DFT results

compound	symmetry	case	theory	result	measured
trigonal Ag₂TcCl₆	P3̄1m	-	r2SCAN+rVV10	maximum local magnetic moment 2.02 Bohr magnetons; magnetization 0.00 T; energetic preference for ferromagnetism over the lowest-lying alternative ordering -2 meV per magnetic atom	-
rhombohedral Be₃Ti₅Ta₂N₉	R3m	-	DFT (r2SCAN)	E_form -1.59 eV/atom	-
monoclinic Cu₂B₃S₄	C2/m	-	DFT (r2SCAN)	calculated E_g 1.26 eV	-
orthorhombic Li₂Hg₃ZnO₄	Pmm2	-	DFT (r2SCAN)	magnetic moment per atom 0.00 Bohr magnetons per atom	-
Cr2O3	C2/c	-	r2SCAN+U	density 4.99 g/cm3; energy relative to the most stable decomposition products 120 meV/atom	Cr2O3 (hexagonal, R-3c): density 5.2 g/cm³
monoclinic CaCoO₃	P2₁/c	-	r2SCAN+U	density 4.56 g/cm3; energy relative to the most stable decomposition products 99 meV/atom	-
cubic Cs₂NiVCl₆	Fm3̄m	-	r2SCAN+rVV10	density 4.00 g/cm3; energy relative to the most stable decomposition products 81 meV/atom; atomisation energy per atom 3.74 eV/atom	-
Gd2Pt2Pb	P4/mbm	-	DFT (r2SCAN)	density 13.20 g/cm3; energy relative to the most stable decomposition products -22 meV/atom; atomisation energy per atom 5.54 eV/atom; DOS at the Fermi level 0.44 per eV per atom	-
rhombohedral MnHfO₃	R3̄	-	r2SCAN+U	maximum local magnetic moment 4.23 Bohr magnetons; magnetization 0.00 T; energetic preference for ferromagnetism over the lowest-lying alternative ordering -11 meV per magnetic atom	-
tetragonal NaAgC₂	P4/mmm	-	r2SCAN+rVV10	E_form 0.41 eV/atom	-
hexagonal Y₃IrAl₅	P6̄2m	-	DFT (r2SCAN)	E_form -0.73 eV/atom	-
hexagonal CuTaW₂S₆	P6₃/mcm	-	r2SCAN+rVV10	calculated E_g 0.92 eV	-
tetragonal CdBe₃Te₄	I4̄2m	-	r2SCAN+rVV10	density 5.38 g/cm3; energy relative to the most stable decomposition products 37 meV/atom; atomisation energy per atom 3.31 eV/atom	-
triclinic Na₂Li₄MgBeAl₂S₈	P1	spin-restricted	r2SCANh	calculated minimum direct band gap 5.20 eV; density 1.91 g/cm3	-
orthorhombic MgV₂O₅	Cmcm	-	r2SCAN+U	magnetic moment per atom 0.00 Bohr magnetons per atom	-
trigonal Fe(OH)₂	P3̄m1	-	DFT (r2SCAN)	density 3.60 g/cm3; energy relative to the most stable decomposition products 86 meV/atom; atomisation energy per atom 4.12 eV/atom	density 3.4 g/cm³ (C6 type), cohesive energy 1918.9 kJ/mol (298 K)